Calculated properties

A nearest-neighbor N_C–Sn_C pair in diamond (C) (Cs-symmetric defect, net charge 0) was studied in HSE06 at r²SCAN's lattice, where its average distance between the defect N atom and 2 neighboring C atoms equals 1.405 Å.